Computed values

At the r²SCAN level, CsNa2GaF6 (space group R3) shows a per-atom electron population of the occupied Cs(5p) states of 5.9, a centroid of the occupied Cs 5p PDOS (E_VBM = 0) of -4.39 eV, a per-atom electron population of the occupied Ga(4s) states of 0.4, a centroid of the occupied Ga 4s PDOS (E_VBM = 0) of -4.33 eV, a per-atom electron population of the occupied Ga(4p) states of 0.6 and a centroid of the occupied Ga 4p PDOS (E_VBM = 0) of -2.46 eV. At the r²SCAN level, LaTa2O5N (space group P21, monoclinic) shows a per-atom electron population of the occupied La(5d) states of 1.1, a centroid of the occupied La 5d PDOS (E_VBM = 0) of -3.43 eV, a per-atom electron population of the occupied La(4f) states of 0.2, a centroid of the occupied La 4f PDOS (E_VBM = 0) of -2.36 eV, a per-atom electron population of the occupied Ta(5d) states of 2.4 and a centroid of the occupied Ta 5d PDOS (E_VBM = 0) of -3.99 eV. At the r²SCAN level, Zr2Pd3Zn2 (space group C2/m, monoclinic) shows a per-atom electron population of the occupied Zr(4d) states of 3.1, an occupied Zr 4d band centre relative to E_F of -2.44 eV, a per-atom electron population of the occupied Pd(4d) states of 9.3, an occupied Pd 4d band centre relative to E_F of -3.73 eV, a per-atom electron population of the occupied Zn(3d) states of 10 and an occupied Zn 3d band centre relative to E_F of -7.44 eV. At the r²SCAN+rVV10 level, C13H16ClCuN3O3 (space group P-1, triclinic) shows a per-atom electron population of the occupied N(2p) states of 3.6, a centroid of the occupied N 2p PDOS (E_VBM = 0) of -5.57 eV, a per-atom electron population of the occupied H(1s) states of 0.6, a centroid of the occupied H 1s PDOS (E_VBM = 0) of -5.84 eV, a per-atom electron population of the occupied Cu(3d) states of 9.3 and a centroid of the occupied Cu 3d PDOS (E_VBM = 0) of -2.22 eV. At the r²SCAN level, HfTa5Mo4 (space group P4/mmm) shows a per-atom electron population of the occupied Hf(5d) states of 3.1, an occupied Hf 5d band centre relative to E_F of -1.58 eV, a per-atom electron population of the occupied Ta(5d) states of 3.9, an occupied Ta 5d band centre relative to E_F of -1.99 eV, a per-atom electron population of the occupied Mo(4d) states of 5.4 and an occupied Mo 4d band centre relative to E_F of -2.01 eV. According to r²SCAN+rVV10, CuHgInTe3 (space group Cm) has a per-atom electron population of the occupied Cu(3d) states of 9.8, an occupied Cu 3d band centre relative to E_F of -2.33 eV, a per-atom electron population of the occupied Hg(5d) states of 10, an occupied Hg 5d band centre relative to E_F of -7.43 eV, a per-atom electron population of the occupied In(5s) states of 1.2 and an occupied In 5s band centre relative to E_F of -6.59 eV. At the r²SCAN level, CaFe4P12 (space group Im-3) shows a per-atom electron population of the occupied Fe(3d) states of 7.1, an occupied Fe 3d band centre relative to E_F of -1.56 eV, a per-atom electron population of the occupied P(3p) states of 3.5 and an occupied P 3p band centre relative to E_F of -3.98 eV. At the r²SCAN+U level, RbMnVO4 (space group P63, hexagonal) shows a per-atom electron population of the occupied Rb(4p) states of 6.0, a centroid of the occupied Rb 4p PDOS (E_VBM = 0) of -9.84 eV, a per-atom electron population of the occupied Mn(3d) states of 5.1, a centroid of the occupied Mn 3d PDOS (E_VBM = 0) of -2.31 eV, a per-atom electron population of the occupied V(3d) states of 3.0 and a centroid of the occupied V 3d PDOS (E_VBM = 0) of -4.17 eV. According to r²SCAN+rVV10, Ba8Sb3PI4 (space group R-3m) has a per-atom electron population of the occupied Ba(5p) states of 6.0, a centroid of the occupied Ba 5p PDOS (E_VBM = 0) of -13.24 eV, a per-atom electron population of the occupied Sb(5s) states of 1.8, a centroid of the occupied Sb 5s PDOS (E_VBM = 0) of -7.29 eV, a per-atom electron population of the occupied Sb(5p) states of 5.0 and a centroid of the occupied Sb 5p PDOS (E_VBM = 0) of -0.47 eV. According to r²SCAN, Rb4Bi2O5 (space group Cm, monoclinic) has a per-atom electron population of the occupied Rb(4p) states of 6.0, a centroid of the occupied Rb 4p PDOS (E_VBM = 0) of -9.86 eV, a per-atom electron population of the occupied Bi(6s) states of 1.4, a centroid of the occupied Bi 6s PDOS (E_VBM = 0) of -8.17 eV, a per-atom electron population of the occupied Bi(6p) states of 1.8 and a centroid of the occupied Bi 6p PDOS (E_VBM = 0) of -2.45 eV. At the r²SCAN+rVV10 level, Li2MgGeBr6 (space group R3, rhombohedral) shows a per-atom electron population of the occupied Ge(4s) states of 2.0, a centroid of the occupied Ge 4s PDOS (E_VBM = 0) of -5.90 eV, a per-atom electron population of the occupied Ge(4p) states of 1.6, a per-atom electron population of the occupied Br(4p) states of 5.6 and a centroid of the occupied Br 4p PDOS (E_VBM = 0) of -2.04 eV. According to r²SCAN, CoSnSb (space group Pmn21, orthorhombic) has a per-atom electron population of the occupied Sb(5s) states of 1.7, an occupied Sb 5s band centre relative to E_F of -9.28 eV, a per-atom electron population of the occupied Sb(5p) states of 3.3 and an occupied Sb 5p band centre relative to E_F of -3.23 eV. According to r²SCAN+rVV10, Ag2InAlSe4 (space group I-4, tetragonal) has a per-atom electron population of the occupied Se(4p) states of 4.7 and a centroid of the occupied Se 4p PDOS (E_VBM = 0) of -2.79 eV. At the r²SCAN level, ScPd3Zn2 (space group Cmmm, orthorhombic) shows a per-atom electron population of the occupied Sc(3d) states of 1.9, an occupied Sc 3d band centre relative to E_F of -3.14 eV, a per-atom electron population of the occupied Pd(4d) states of 9.4, an occupied Pd 4d band centre relative to E_F of -3.71 eV, a per-atom electron population of the occupied Zn(3d) states of 10 and an occupied Zn 3d band centre relative to E_F of -7.66 eV. According to r²SCAN, Zr10Ga6N (space group P-31m, trigonal) has a per-atom electron population of the occupied Zr(4d) states of 2.9, an occupied Zr 4d band centre relative to E_F of -1.61 eV, a per-atom electron population of the occupied Ga(4s) states of 1.1, an occupied Ga 4s band centre relative to E_F of -6.35 eV, a per-atom electron population of the occupied Ga(4p) states of 2.4 and an occupied Ga 4p band centre relative to E_F of -1.82 eV. According to r²SCAN, MoMnNi2P4 (space group Pmm2, orthorhombic) has a per-atom electron population of the occupied P(3p) states of 3.6 and an occupied P 3p band centre relative to E_F of -4.90 eV. According to r²SCAN, Ag2UO2(PO4)2 (space group C2/m) has a per-atom electron population of the occupied Ag(4d) states of 9.4, a centroid of the occupied Ag 4d PDOS (E_VBM = 0) of -2.86 eV, a per-atom electron population of the occupied U(6d) states of 1.6, a centroid of the occupied U 6d PDOS (E_VBM = 0) of -4.01 eV, a per-atom electron population of the occupied U(5f) states of 2.5 and a centroid of the occupied U 5f PDOS (E_VBM = 0) of -2.21 eV. At the r²SCAN level, CrPd2Pt9 (space group P4/mmm, tetragonal) shows a per-atom electron population of the occupied Cr(3d) states of 4.8, an occupied Cr 3d band centre relative to E_F of -2.23 eV, a per-atom electron population of the occupied Pd(4d) states of 9.2, an occupied Pd 4d band centre relative to E_F of -2.79 eV, a per-atom electron population of the occupied Pt(5d) states of 8.9 and an occupied Pt 5d band centre relative to E_F of -3.43 eV. According to r²SCAN, Sc7Ga2Te2 (space group Imm2) has a per-atom electron population of the occupied Te(5s) states of 1.7, an occupied Te 5s band centre relative to E_F of -12.72 eV, a per-atom electron population of the occupied Te(5p) states of 4.6 and an occupied Te 5p band centre relative to E_F of -4.45 eV. According to r²SCAN, LaNi2Al10 (space group Cmcm) has a per-atom electron population of the occupied Al(3p) states of 2.1 and an occupied Al 3p band centre relative to E_F of -4.37 eV. At the r²SCAN level, Ba4GaO (space group Pmn21, orthorhombic) shows a per-atom electron population of the occupied Ba(5p) states of 5.9, an occupied Ba 5p band centre relative to E_F of -14.23 eV, a per-atom electron population of the occupied Ga(4s) states of 1.7, an occupied Ga 4s band centre relative to E_F of -5.30 eV, a per-atom electron population of the occupied Ga(4p) states of 3.3 and an occupied Ga 4p band centre relative to E_F of -0.58 eV. According to r²SCAN, Nb4NiB (space group P4/mcc) has a per-atom electron population of the occupied Nb(4d) states of 4.2, an occupied Nb 4d band centre relative to E_F of -2.13 eV, a per-atom electron population of the occupied Ni(3d) states of 8.7, an occupied Ni 3d band centre relative to E_F of -2.42 eV, a per-atom electron population of the occupied B(2p) states of 2.5 and an occupied B 2p band centre relative to E_F of -2.95 eV. At the r²SCAN level, KCaBiF6 (space group P-6) shows a per-atom electron population of the occupied F(2p) states of 5.7 and a centroid of the occupied F 2p PDOS (E_VBM = 0) of -2.11 eV. At the r²SCAN level, Zr3Zn3N (space group Fd-3m) shows a per-atom electron population of the occupied Zr(4d) states of 3.1, an occupied Zr 4d band centre relative to E_F of -2.10 eV, a per-atom electron population of the occupied Zn(3d) states of 9.9, an occupied Zn 3d band centre relative to E_F of -7.31 eV, a per-atom electron population of the occupied N(2p) states of 4.1 and an occupied N 2p band centre relative to E_F of -4.86 eV. According to r²SCAN, Sc4MgAg3 (space group Pmmm, orthorhombic) has a per-atom electron population of the occupied Sc(3d) states of 1.9, an occupied Sc 3d band centre relative to E_F of -1.45 eV, a per-atom electron population of the occupied Ag(4d) states of 9.7 and an occupied Ag 4d band centre relative to E_F of -5.27 eV. At the r²SCAN level, SrY2Ni4Ga2 (space group C2/m) shows a per-atom electron population of the occupied Y(4d) states of 2.1, an occupied Y 4d band centre relative to E_F of -2.12 eV, a per-atom electron population of the occupied Ni(3d) states of 8.9, an occupied Ni 3d band centre relative to E_F of -1.85 eV, a per-atom electron population of the occupied Ga(4s) states of 1.3 and an occupied Ga 4s band centre relative to E_F of -6.96 eV. According to r²SCAN, KY2OsO6 (space group P21/c) has a per-atom electron population of the occupied O(2p) states of 4.9 and a centroid of the occupied O 2p PDOS (E_VBM = 0) of -3.38 eV. According to r²SCAN, Sc4Ru2GaSn (space group R-3m) has a per-atom electron population of the occupied Ga(4p) states of 2.6, an occupied Ga 4p band centre relative to E_F of -2.60 eV, a per-atom electron population of the occupied Sn(5s) states of 1.4, an occupied Sn 5s band centre relative to E_F of -8.35 eV, a per-atom electron population of the occupied Sn(5p) states of 3.2 and an occupied Sn 5p band centre relative to E_F of -3.17 eV. According to r²SCAN, La3TiP5 (space group P63/mcm, hexagonal) has a per-atom electron population of the occupied La(5d) states of 2.0, a per-atom electron population of the occupied La(4f) states of 0.2, an occupied La 4f band centre relative to E_F of -1.64 eV, a per-atom electron population of the occupied Ti(3d) states of 2.8, an occupied Ti 3d band centre relative to E_F of -2.50 eV and a per-atom electron population of the occupied P(3p) states of 3.7. According to r²SCAN+U, CrUF6 (space group C2/m, monoclinic) has a per-atom electron population of the occupied Cr(3d) states of 4.2, a centroid of the occupied Cr 3d PDOS (E_VBM = 0) of -2.06 eV, a per-atom electron population of the occupied U(6d) states of 1.1, a centroid of the occupied U 6d PDOS (E_VBM = 0) of -6.97 eV, a per-atom electron population of the occupied U(5f) states of 2.7 and a centroid of the occupied U 5f PDOS (E_VBM = 0) of -2.12 eV. At the r²SCAN level, Ba2RhAuGa (space group P4/nmm) shows a per-atom electron population of the occupied Ga(4s) states of 1.4, an occupied Ga 4s band centre relative to E_F of -6.34 eV, a per-atom electron population of the occupied Ga(4p) states of 2.4 and an occupied Ga 4p band centre relative to E_F of -2.27 eV. According to r²SCAN, Nb3RhN (space group Cmcm, orthorhombic) has a per-atom electron population of the occupied Nb(4d) states of 3.9, an occupied Nb 4d band centre relative to E_F of -2.82 eV, a per-atom electron population of the occupied Rh(4d) states of 8.2, an occupied Rh 4d band centre relative to E_F of -3.37 eV, a per-atom electron population of the occupied N(2p) states of 4.0 and an occupied N 2p band centre relative to E_F of -6.28 eV.